Relaxed structures from a DFT study of the Zn vacancy at the threading edge (a-type) dislocation in ZnO (P63mc)

They can include metastable forms and reference structures, such as a clean host or a free molecule. Learned potentials proposed many of the starting structures, and made any amorphous part.

The defect in the perfect supercell (O336Zn335, charge -1, net moment 1 μB), relaxed in r2SCAN:
671
Lattice="17.7938 -19.6126 0 21.0291 19.6126 0 0 0 10.4225" pbc="T T T"
Zn 19.411 1.865 -0.001
O 16.162 -14.924 1.926
O 19.427 -14.924 1.927
O 17.794 -12.134 1.942
O 1.627 -0.955 1.929
O 37.197 -0.955 1.926
O 4.858 -0.936 1.945
O 33.965 -0.936 1.942
O 3.259 1.872 1.929
O 35.565 1.872 1.925
O 33.96 4.676 1.949
O 22.657 -14.937 1.952
O 11.317 -12.136 1.963
O 14.549 -12.13 1.956
O 21.039 -12.13 1.957
O 24.27 -12.137 1.965
O 9.703 -9.336 1.969
O 12.937 -9.334 1.966
O 16.176 -9.336 1.962
O 19.412 -9.336 1.963
O 22.651 -9.334 1.968
O 25.885 -9.336 1.971
O 8.088 -6.537 1.969
O 11.322 -6.535 1.97
O 14.559 -6.536 1.97
O 17.794 -6.536 1.97
O 21.029 -6.537 1.971
O 24.266 -6.535 1.973
O 27.5 -6.536 1.973
O 30.735 -6.537 1.97
O 6.472 -3.737 1.963
O 9.706 -3.735 1.969
O 12.942 -3.736 1.972
O 16.177 -3.736 1.974
O 19.411 -3.736 1.975
O 22.646 -3.736 1.975
O 25.882 -3.735 1.973
O 29.117 -3.736 1.97
O 32.351 -3.737 1.963
O 8.091 -0.934 1.964
O 11.325 -0.934 1.971
O 14.559 -0.935 1.975
O 17.794 -0.935 1.977
O 21.029 -0.935 1.977
O 24.263 -0.935 1.975
O 27.498 -0.935 1.971
O 30.732 -0.934 1.962
O 6.484 1.872 1.958
O 9.712 1.869 1.969
O 12.944 1.867 1.974
O 16.177 1.866 1.977
O 19.411 1.866 1.978
O 22.645 1.866 1.977
O 25.878 1.867 1.974
O 29.111 1.868 1.967
O 32.339 1.871 1.956
O 8.095 4.673 1.966
O 11.327 4.67 1.973
O 14.56 4.669 1.976
O 17.794 4.668 1.977
O 21.028 4.667 1.977
O 24.262 4.668 1.975
O 27.495 4.67 1.971
O 30.728 4.672 1.964
O 9.71 7.474 1.971
O 12.943 7.471 1.974
O 16.177 7.47 1.976
O 19.411 7.469 1.976
O 22.645 7.469 1.975
O 25.88 7.47 1.973
O 29.113 7.473 1.969
O 11.325 10.275 1.973
O 14.558 10.271 1.973
O 17.793 10.27 1.972
O 21.028 10.269 1.971
O 24.264 10.27 1.971
O 27.498 10.272 1.97
O 16.174 13.07 1.968
O 19.411 13.068 1.965
O 22.647 13.068 1.965
O 25.883 13.07 1.967
O 17.79 15.864 1.957
O 21.029 15.866 1.952
O 24.268 15.864 1.958
O 17.797 -17.745 2.144
Zn 17.795 -15.892 2.497
Zn 1.606 0.942 2.505
Zn 37.22 0.942 2.494
Zn 14.568 -15.881 2.553
Zn 21.02 -15.882 2.556
Zn 12.943 -13.077 2.583
Zn 16.176 -13.077 2.565
Zn 19.411 -13.077 2.566
Zn 22.645 -13.077 2.586
Zn 11.323 -10.273 2.593
Zn 14.558 -10.273 2.59
Zn 17.793 -10.281 2.584
Zn 21.029 -10.274 2.591
Zn 24.264 -10.274 2.596
Zn 27.5 -10.272 2.599
Zn 9.704 -7.47 2.597
Zn 12.94 -7.471 2.596
Zn 16.176 -7.476 2.595
Zn 19.41 -7.476 2.596
Zn 22.647 -7.472 2.599
Zn 25.883 -7.471 2.6
Zn 29.119 -7.469 2.6
Zn 4.852 -4.669 2.591
Zn 8.085 -4.667 2.594
Zn 11.321 -4.668 2.598
Zn 14.558 -4.672 2.599
Zn 17.793 -4.673 2.6
Zn 21.029 -4.672 2.601
Zn 24.266 -4.67 2.601
Zn 27.502 -4.668 2.6
Zn 30.739 -4.666 2.595
Zn 3.233 -1.866 2.568
Zn 6.463 -1.863 2.586
Zn 9.701 -1.866 2.595
Zn 12.939 -1.869 2.6
Zn 16.175 -1.87 2.603
Zn 19.411 -1.871 2.603
Zn 22.647 -1.87 2.603
Zn 25.884 -1.868 2.601
Zn 29.122 -1.866 2.595
Zn 32.36 -1.863 2.584
Zn 35.59 -1.865 2.566
Zn 4.851 0.935 2.569
Zn 8.088 0.934 2.592
Zn 11.323 0.933 2.599
Zn 14.558 0.932 2.603
Zn 17.793 0.932 2.605
Zn 21.029 0.932 2.604
Zn 24.265 0.932 2.603
Zn 27.5 0.934 2.599
Zn 30.736 0.935 2.59
Zn 33.973 0.936 2.564
Zn 6.467 3.736 2.586
Zn 9.704 3.735 2.596
Zn 12.94 3.735 2.602
Zn 16.176 3.734 2.604
Zn 19.411 3.734 2.605
Zn 22.647 3.734 2.604
Zn 25.883 3.735 2.601
Zn 29.119 3.735 2.595
Zn 32.356 3.736 2.584
Zn 8.087 6.537 2.595
Zn 11.323 6.537 2.6
Zn 14.558 6.537 2.603
Zn 17.793 6.537 2.604
Zn 21.029 6.537 2.603
Zn 24.264 6.537 2.602
Zn 27.5 6.537 2.598
Zn 30.736 6.537 2.593
Zn 12.941 9.34 2.601
Zn 16.176 9.34 2.601
Zn 19.411 9.34 2.601
Zn 22.647 9.34 2.6
Zn 25.882 9.34 2.599
Zn 29.118 9.34 2.597
Zn 14.559 12.142 2.598
Zn 17.794 12.143 2.596
Zn 21.029 12.143 2.595
Zn 24.264 12.143 2.595
Zn 27.5 12.142 2.597
Zn 16.177 14.944 2.591
Zn 19.413 14.947 2.585
Zn 22.645 14.947 2.586
Zn 21.03 17.756 2.555
O 14.549 -15.87 4.531
O 21.039 -15.871 4.535
O 17.794 -15.839 4.519
O 16.171 -13.061 4.544
O 19.416 -13.062 4.545
O 3.244 -1.878 4.547
O 35.58 -1.877 4.544
O 1.651 0.916 4.525
O 4.866 0.933 4.548
O 33.957 0.932 4.543
O 37.174 0.917 4.516
O 21.03 17.735 4.534
O 12.935 -13.07 4.562
O 22.652 -13.07 4.564
O 11.32 -10.27 4.572
O 14.555 -10.268 4.568
O 17.794 -10.272 4.564
O 21.032 -10.268 4.569
O 24.268 -10.27 4.574
O 27.503 -10.271 4.578
O 9.703 -7.469 4.575
O 12.939 -7.468 4.575
O 16.176 -7.471 4.574
O 19.412 -7.471 4.574
O 22.649 -7.469 4.577
O 25.884 -7.469 4.578
O 29.119 -7.47 4.578
O 4.855 -4.674 4.569
O 8.087 -4.668 4.573
O 11.322 -4.668 4.577
O 14.558 -4.67 4.578
O 17.794 -4.67 4.579
O 21.029 -4.67 4.58
O 24.266 -4.668 4.58
O 27.501 -4.668 4.578
O 30.736 -4.669 4.574
O 6.471 -1.867 4.565
O 9.705 -1.867 4.574
O 12.941 -1.868 4.579
O 16.176 -1.869 4.581
O 19.411 -1.869 4.582
O 22.647 -1.869 4.582
O 25.882 -1.868 4.579
O 29.118 -1.867 4.574
O 32.352 -1.868 4.564
O 8.094 0.935 4.57
O 11.326 0.934 4.578
O 14.56 0.933 4.581
O 17.794 0.932 4.583
O 21.028 0.932 4.583
O 24.263 0.932 4.581
O 27.497 0.934 4.577
O 30.729 0.934 4.568
O 6.477 3.739 4.565
O 9.71 3.737 4.575
O 12.943 3.735 4.58
O 16.177 3.734 4.583
O 19.411 3.733 4.583
O 22.645 3.734 4.582
O 25.879 3.735 4.579
O 29.113 3.736 4.573
O 32.346 3.738 4.562
O 8.093 6.54 4.573
O 11.326 6.538 4.579
O 14.56 6.536 4.581
O 17.794 6.535 4.582
O 21.028 6.535 4.582
O 24.263 6.535 4.58
O 27.497 6.537 4.577
O 30.73 6.54 4.571
O 12.942 9.339 4.58
O 16.176 9.337 4.58
O 19.411 9.336 4.579
O 22.646 9.336 4.578
O 25.881 9.338 4.577
O 29.115 9.34 4.575
O 14.559 12.139 4.577
O 17.793 12.137 4.574
O 21.029 12.136 4.573
O 24.264 12.137 4.573
O 27.499 12.14 4.575
O 16.174 14.938 4.569
O 19.41 14.937 4.564
O 22.648 14.937 4.564
Zn 17.793 -17.743 5.037
Zn 16.18 -14.947 5.154
Zn 19.406 -14.948 5.156
Zn 22.64 -14.946 5.184
Zn 17.793 -12.153 5.184
Zn 11.325 -12.142 5.195
Zn 14.561 -12.146 5.188
Zn 21.026 -12.146 5.19
Zn 24.263 -12.143 5.198
Zn 9.705 -9.338 5.202
Zn 12.94 -9.341 5.199
Zn 16.177 -9.347 5.196
Zn 19.409 -9.347 5.196
Zn 22.646 -9.342 5.201
Zn 25.883 -9.339 5.204
Zn 8.085 -6.534 5.202
Zn 11.321 -6.537 5.203
Zn 14.558 -6.541 5.203
Zn 17.793 -6.543 5.203
Zn 21.028 -6.542 5.204
Zn 24.265 -6.538 5.206
Zn 27.502 -6.536 5.206
Zn 30.738 -6.534 5.204
Zn 6.465 -3.73 5.196
Zn 9.701 -3.734 5.202
Zn 12.939 -3.737 5.205
Zn 16.175 -3.739 5.207
Zn 19.411 -3.74 5.208
Zn 22.647 -3.738 5.208
Zn 25.885 -3.736 5.206
Zn 29.122 -3.733 5.203
Zn 32.358 -3.729 5.196
Zn 1.616 -0.927 5.159
Zn 4.842 -0.927 5.186
Zn 8.081 -0.932 5.197
Zn 11.319 -0.935 5.204
Zn 14.556 -0.936 5.208
Zn 17.793 -0.937 5.209
Zn 21.029 -0.937 5.21
Zn 24.266 -0.936 5.208
Zn 27.504 -0.934 5.204
Zn 30.743 -0.931 5.196
Zn 33.981 -0.927 5.184
Zn 37.208 -0.925 5.154
Zn 3.229 1.867 5.16
Zn 6.465 1.868 5.191
Zn 9.703 1.868 5.202
Zn 12.94 1.867 5.207
Zn 16.175 1.866 5.21
Zn 19.411 1.866 5.211
Zn 22.647 1.866 5.21
Zn 25.883 1.867 5.207
Zn 29.12 1.868 5.2
Zn 32.359 1.868 5.188
Zn 35.595 1.868 5.153
Zn 8.085 4.67 5.198
Zn 11.322 4.67 5.205
Zn 14.558 4.669 5.209
Zn 17.794 4.668 5.21
Zn 21.029 4.668 5.21
Zn 24.265 4.669 5.208
Zn 27.501 4.669 5.204
Zn 30.738 4.669 5.196
Zn 33.977 4.667 5.181
Zn 9.706 7.472 5.204
Zn 12.941 7.472 5.207
Zn 16.176 7.471 5.208
Zn 19.411 7.471 5.208
Zn 22.646 7.471 5.207
Zn 25.882 7.472 5.206
Zn 29.117 7.472 5.202
Zn 11.325 10.275 5.206
Zn 14.56 10.275 5.206
Zn 17.794 10.275 5.205
Zn 21.029 10.274 5.204
Zn 24.263 10.274 5.204
Zn 27.498 10.274 5.203
Zn 16.179 13.078 5.201
Zn 19.412 13.079 5.198
Zn 22.646 13.078 5.197
Zn 25.88 13.077 5.2
Zn 17.797 15.884 5.189
Zn 21.029 15.886 5.183
Zn 24.261 15.883 5.19
O 17.791 -17.743 7.046
O 16.167 -14.945 7.125
O 19.42 -14.946 7.127
O 1.611 -0.937 7.13
O 37.213 -0.939 7.125
O 3.235 1.877 7.131
O 35.585 1.878 7.124
O 22.653 -14.939 7.162
O 11.32 -12.137 7.173
O 14.56 -12.141 7.165
O 17.794 -12.148 7.163
O 21.028 -12.142 7.168
O 24.268 -12.138 7.176
O 9.704 -9.336 7.18
O 12.941 -9.338 7.177
O 16.178 -9.341 7.174
O 19.41 -9.341 7.175
O 22.647 -9.339 7.179
O 25.884 -9.337 7.183
O 8.087 -6.535 7.18
O 11.323 -6.536 7.181
O 14.56 -6.538 7.181
O 17.794 -6.538 7.182
O 21.028 -6.539 7.183
O 24.265 -6.537 7.184
O 27.501 -6.536 7.184
O 30.736 -6.535 7.182
O 6.469 -3.733 7.175
O 9.705 -3.735 7.181
O 12.941 -3.736 7.184
O 16.176 -3.737 7.185
O 19.411 -3.737 7.186
O 22.646 -3.737 7.186
O 25.882 -3.736 7.185
O 29.118 -3.735 7.181
O 32.354 -3.733 7.175
O 4.847 -0.929 7.165
O 8.086 -0.934 7.176
O 11.323 -0.935 7.183
O 14.559 -0.935 7.186
O 17.794 -0.936 7.188
O 21.029 -0.936 7.188
O 24.264 -0.936 7.187
O 27.5 -0.935 7.183
O 30.737 -0.934 7.174
O 33.977 -0.93 7.162
O 6.468 1.868 7.169
O 9.706 1.868 7.18
O 12.942 1.867 7.186
O 16.177 1.866 7.188
O 19.411 1.866 7.189
O 22.646 1.866 7.188
O 25.881 1.866 7.185
O 29.116 1.867 7.179
O 32.354 1.868 7.166
O 8.092 4.671 7.176
O 11.326 4.67 7.184
O 14.56 4.669 7.187
O 17.794 4.668 7.189
O 21.028 4.668 7.188
O 24.263 4.668 7.186
O 27.497 4.669 7.182
O 30.73 4.671 7.174
O 33.963 4.674 7.159
O 9.708 7.473 7.182
O 12.942 7.472 7.186
O 16.176 7.47 7.187
O 19.411 7.469 7.187
O 22.646 7.469 7.186
O 25.88 7.471 7.184
O 29.114 7.473 7.18
O 11.325 10.275 7.184
O 14.559 10.273 7.184
O 17.793 10.271 7.183
O 21.028 10.27 7.182
O 24.264 10.271 7.182
O 27.498 10.274 7.182
O 16.176 13.075 7.179
O 19.411 13.072 7.176
O 22.647 13.072 7.176
O 25.881 13.076 7.178
O 17.795 15.879 7.167
O 21.029 15.871 7.161
O 24.263 15.88 7.168
Zn 14.568 -15.882 7.774
Zn 17.794 -15.921 7.772
Zn 21.02 -15.881 7.779
Zn 12.945 -13.078 7.793
Zn 16.18 -13.103 7.792
Zn 19.407 -13.104 7.793
Zn 22.642 -13.079 7.796
Zn 11.324 -10.274 7.804
Zn 14.561 -10.283 7.799
Zn 17.793 -10.291 7.798
Zn 21.026 -10.283 7.801
Zn 24.263 -10.275 7.807
Zn 27.499 -10.273 7.81
Zn 9.704 -7.469 7.808
Zn 12.941 -7.474 7.807
Zn 16.176 -7.48 7.807
Zn 19.41 -7.48 7.807
Zn 22.646 -7.475 7.809
Zn 25.883 -7.471 7.811
Zn 29.12 -7.469 7.811
Zn 4.846 -4.661 7.801
Zn 8.082 -4.664 7.806
Zn 11.32 -4.669 7.809
Zn 14.557 -4.673 7.811
Zn 17.793 -4.675 7.812
Zn 21.029 -4.674 7.812
Zn 24.266 -4.671 7.812
Zn 27.504 -4.668 7.811
Zn 30.742 -4.664 7.807
Zn 6.455 -1.859 7.799
Zn 9.698 -1.865 7.807
Zn 12.937 -1.869 7.812
Zn 16.175 -1.871 7.814
Zn 19.411 -1.871 7.815
Zn 22.648 -1.87 7.814
Zn 25.886 -1.868 7.812
Zn 29.126 -1.865 7.807
Zn 32.368 -1.858 7.797
Zn 3.212 -1.849 7.795
Zn 35.611 -1.849 7.792
Zn 4.825 0.945 7.795
Zn 8.077 0.936 7.802
Zn 11.319 0.933 7.81
Zn 14.556 0.932 7.814
Zn 17.793 0.932 7.816
Zn 21.029 0.932 7.816
Zn 24.266 0.932 7.814
Zn 27.504 0.934 7.809
Zn 30.746 0.937 7.8
Zn 33.998 0.946 7.791
Zn 1.574 0.96 7.775
Zn 37.243 0.957 7.771
Zn 6.464 3.734 7.796
Zn 9.702 3.735 7.808
Zn 12.939 3.735 7.813
Zn 16.175 3.734 7.815
Zn 19.411 3.734 7.816
Zn 22.647 3.734 7.815
Zn 25.883 3.735 7.812
Zn 29.121 3.735 7.806
Zn 32.359 3.734 7.793
Zn 8.085 6.536 7.805
Zn 11.322 6.537 7.811
Zn 14.558 6.537 7.814
Zn 17.793 6.537 7.815
Zn 21.029 6.537 7.814
Zn 24.265 6.537 7.813
Zn 27.501 6.537 7.809
Zn 30.738 6.537 7.803
Zn 12.941 9.341 7.812
Zn 16.176 9.341 7.812
Zn 19.412 9.341 7.811
Zn 22.647 9.341 7.811
Zn 25.882 9.34 7.81
Zn 29.117 9.34 7.808
Zn 14.561 12.145 7.809
Zn 17.795 12.145 7.807
Zn 21.029 12.145 7.805
Zn 24.263 12.144 7.806
Zn 27.497 12.145 7.807
Zn 16.184 14.952 7.8
Zn 19.413 14.95 7.795
Zn 22.645 14.95 7.795
Zn 21.029 17.756 7.777
O 17.792 -15.678 9.656
O 1.783 0.839 9.661
O 37.032 0.836 9.655
O 14.536 -15.863 9.752
O 21.05 -15.864 9.756
O 12.927 -13.065 9.771
O 16.154 -13.054 9.765
O 19.432 -13.056 9.766
O 22.66 -13.066 9.774
O 11.317 -10.267 9.783
O 14.551 -10.263 9.777
O 17.794 -10.276 9.776
O 21.036 -10.265 9.779
O 24.27 -10.267 9.785
O 27.504 -10.27 9.789
O 9.703 -7.468 9.786
O 12.938 -7.466 9.785
O 16.176 -7.472 9.785
O 19.412 -7.473 9.786
O 22.649 -7.467 9.787
O 25.885 -7.468 9.789
O 29.12 -7.469 9.789
O 4.856 -4.678 9.778
O 8.085 -4.667 9.784
O 11.321 -4.667 9.787
O 14.558 -4.67 9.789
O 17.794 -4.671 9.79
O 21.029 -4.67 9.791
O 24.266 -4.668 9.791
O 27.502 -4.668 9.789
O 30.737 -4.668 9.785
O 3.241 -1.895 9.768
O 6.468 -1.865 9.777
O 9.704 -1.866 9.786
O 12.941 -1.868 9.79
O 16.176 -1.869 9.792
O 19.411 -1.87 9.793
O 22.647 -1.869 9.793
O 25.883 -1.867 9.79
O 29.119 -1.867 9.785
O 32.356 -1.866 9.775
O 35.582 -1.895 9.766
O 4.88 0.943 9.768
O 8.098 0.936 9.78
O 11.328 0.933 9.788
O 14.56 0.932 9.792
O 17.794 0.932 9.794
O 21.028 0.931 9.794
O 24.262 0.932 9.792
O 27.495 0.933 9.787
O 30.724 0.935 9.778
O 33.942 0.944 9.764
O 6.484 3.744 9.774
O 9.713 3.737 9.786
O 12.944 3.735 9.791
O 16.177 3.733 9.794
O 19.411 3.733 9.794
O 22.645 3.733 9.793
O 25.878 3.734 9.79
O 29.11 3.737 9.784
O 32.338 3.744 9.771
O 8.097 6.543 9.784
O 11.328 6.538 9.789
O 14.56 6.536 9.792
O 17.794 6.534 9.793
O 21.028 6.534 9.793
O 24.262 6.535 9.791
O 27.495 6.537 9.787
O 30.726 6.542 9.781
O 12.942 9.339 9.79
O 16.176 9.336 9.79
O 19.41 9.334 9.79
O 22.646 9.334 9.789
O 25.881 9.337 9.788
O 29.114 9.341 9.786
O 14.557 12.138 9.787
O 17.792 12.134 9.785
O 21.029 12.132 9.783
O 24.265 12.134 9.784
O 27.5 12.139 9.785
O 16.173 14.934 9.778
O 19.411 14.928 9.773
O 22.647 14.928 9.773
O 21.03 17.722 9.755
Zn 16.187 -14.97 10.368
Zn 19.398 -14.972 10.37
Zn 22.648 -14.942 10.397
Zn 17.793 -12.166 10.382
Zn 11.319 -12.139 10.407
Zn 14.55 -12.14 10.4
Zn 21.036 -12.142 10.402
Zn 24.268 -12.14 10.41
Zn 9.703 -9.336 10.413
Zn 12.938 -9.338 10.41
Zn 16.177 -9.35 10.405
Zn 19.409 -9.35 10.406
Zn 22.648 -9.339 10.412
Zn 25.884 -9.338 10.416
Zn 8.084 -6.533 10.413
Zn 11.32 -6.536 10.414
Zn 14.559 -6.542 10.413
Zn 17.793 -6.544 10.414
Zn 21.028 -6.543 10.415
Zn 24.266 -6.538 10.417
Zn 27.503 -6.535 10.417
Zn 30.739 -6.533 10.414
Zn 6.462 -3.728 10.406
Zn 9.7 -3.733 10.413
Zn 12.939 -3.737 10.416
Zn 16.175 -3.74 10.418
Zn 19.411 -3.74 10.419
Zn 22.647 -3.739 10.419
Zn 25.885 -3.735 10.417
Zn 29.123 -3.732 10.413
Zn 32.361 -3.728 10.406
Zn 1.6 -0.907 10.372
Zn 4.831 -0.921 10.385
Zn 8.078 -0.93 10.407
Zn 11.319 -0.935 10.415
Zn 14.556 -0.937 10.419
Zn 17.793 -0.937 10.42
Zn 21.029 -0.937 10.421
Zn 24.266 -0.936 10.419
Zn 27.505 -0.934 10.415
Zn 30.746 -0.93 10.406
Zn 33.993 -0.92 10.382
Zn 37.225 -0.907 10.369
Zn 3.204 1.871 10.372
Zn 6.473 1.875 10.403
Zn 9.706 1.869 10.413
Zn 12.941 1.867 10.418
Zn 16.176 1.866 10.421
Zn 22.646 1.866 10.421
Zn 25.882 1.867 10.418
Zn 29.117 1.869 10.411
Zn 32.349 1.876 10.4
Zn 35.618 1.874 10.367
Zn 8.091 4.673 10.41
Zn 11.324 4.67 10.417
Zn 14.559 4.669 10.42
Zn 17.794 4.668 10.421
Zn 21.029 4.668 10.421
Zn 24.264 4.668 10.419
Zn 27.498 4.67 10.415
Zn 30.732 4.673 10.408
Zn 33.967 4.672 10.394
Zn 9.709 7.474 10.415
Zn 12.942 7.472 10.419
Zn 16.177 7.471 10.42
Zn 19.411 7.47 10.42
Zn 22.646 7.47 10.419
Zn 25.881 7.471 10.417
Zn 29.114 7.473 10.413
Zn 11.326 10.276 10.417
Zn 14.56 10.274 10.417
Zn 17.794 10.272 10.417
Zn 21.029 10.271 10.416
Zn 24.263 10.272 10.415
Zn 27.498 10.274 10.414
Zn 16.178 13.075 10.412
Zn 19.413 13.073 10.41
Zn 22.645 13.073 10.409
Zn 25.88 13.075 10.411
Zn 17.799 15.872 10.401
Zn 21.029 15.876 10.396
Zn 24.26 15.872 10.402
